Simulation summary

r2SCAN predicts that TaVRe in Imma (remark: doubtful: it includes the strain energy of another functional's geometry) has a formation energy of -0.3 eV per atom.